DFT results

r²SCAN run on rhombohedral Tl2Sr(CO3)2 (R-3m) finished: magnetic moment = 0.00 Bohr magnetons per atom
r2SCAN+rVV10 run on CsBaF3 (R3c) finished: magnetic moment = 0.00 Bohr magnetons per atom
r2SCAN+rVV10 run on tetragonal Cd2TeSe (P-4m2) finished: magnetic moment = 0.00 Bohr magnetons per atom
revTPSS run on hexagonal Nb2Ni3Ge (P63/mmc) (remark: the magnetic order is undecided) finished: magnetic moment = 0.32 Bohr magnetons per atom
r2SCAN+rVV10 run on monoclinic Ca13Al14 (C2/m) finished: magnetic moment = 0.00 Bohr magnetons per atom
r2SCAN+rVV10 run on NaCl-type barium telluride finished: magnetic moment = 0.00 Bohr magnetons per atom
r2SCAN+rVV10 run on Zn4MnTe4Se (I-4) finished: magnetic moment = 0.00 Bohr magnetons per atom
r²SCAN run on trigonal Sr2Mg(CO3)3 (P31c) finished: magnetic moment = 0.00 Bohr magnetons per atom
r²SCAN run on tetragonal Mo4Fe4Si7 (I4/mmm) finished: magnetic moment = 0.00 Bohr magnetons per atom
r2SCAN+D4 run on monoclinic C2H6Te2 (C2/c) finished: magnetic moment = 0.00 Bohr magnetons per atom
r2SCAN+rVV10 run on monoclinic tetraarsenic pentasulfide (P21/m) finished: magnetic moment = 0.00 Bohr magnetons per atom
r²SCAN run on tetragonal K2MgH4 (I4/mmm) finished: magnetic moment = 0.00 Bohr magnetons per atom
r²SCAN run on orthorhombic SmNpO4 (Fddd) (remark: 4f moments left out; the magnetic order is undecided) finished: magnetic moment = 0.33 Bohr magnetons per atom
r²SCAN run on hexagonal ScRuSi finished: magnetic moment = 0.00 Bohr magnetons per atom
r2SCAN+U run on Cu3Nb2O8 (P-1) finished: magnetic moment = 0.00 Bohr magnetons per atom
r2SCAN+rVV10 run on rhombohedral Ba3Bi2O8 (R-3m) finished: magnetic moment = 0.00 Bohr magnetons per atom